Simulation summary

- Bi<sub>2</sub>Sb<sub>2</sub>STe<sub>2</sub>Se<sub>3</sub> (Cm): r2SCAN (remark: doubtful: it includes the strain energy of another functional's geometry) mixing energy relative to Bi<sub>2</sub>Sb<sub>2</sub>STe<sub>5</sub> and Bi<sub>2</sub>Sb<sub>2</sub>SSe<sub>5</sub> in the C2/m structure -9.933 meV/atom